Computed values

SrRh5Sb3 [Cmcm] was studied in r2SCAN, where its width of hyperbolic range equals 0.00 eV and its mean interband ε2 from 800 to 2500 nm equals 37.

Li8AmO6 [R-3] was studied in r2SCAN, where its formation energy equals -2.19 eV per atom.

Cu3PSe3S [Cm] was studied in r2SCAN, where its elastic constant (C11) equals 121 GPa, its elastic constant (C12) equals 39.4 GPa, its elastic constant (C13) equals 64.3 GPa, its elastic constant (C22) equals 127 GPa, its elastic constant (C23) equals 63.9 GPa and its elastic constant (C33) equals 100 GPa.

Within r²SCAN+rVV10, Sr3SbI3 [Pm-3m] is found to have a formation energy of -1.75 eV per atom.

Within r2SCAN, FeCoAlSi [Pmmm] is found to have a calculated band gap of 0.00 eV.

Within r²SCAN shifted to the HSE06 gap, Li2MgHfS4 [I-4m2] is found to have a calculated onset above band gap of 1.00 eV, an onset of direct absorption at 10 per μm of 3.32 eV, a direct absorption at 589 nm of 0.48 per μm and an efficiency of an ideal solar cell 0.5 μm thick by direct absorption of 11.3 %.

Within r2SCAN, BaCu3InS4 [Ama2] is found to have a field gradient Vzz (Ba) of 6.44 ×10²¹ V/m², a field gradient's asymmetry (Ba) of 0.29, a quadrupole coupling size (Ba) of 36.7 MHz, a highest NQR line (Ba) of 18.6 MHz, a field gradient Vzz (In) of -6.68 ×10²¹ V/m² and a field gradient's asymmetry (In) of 0.36.

NiCu5Ga2 [P4/mmm] was studied in r2SCAN, where its nearest neighbours (Cu–Cu) equals 2.53 Å, its nearest neighbours (Cu–Ga) equals 2.53 Å and its nearest neighbours (Ni–Ga) equals 2.53 Å.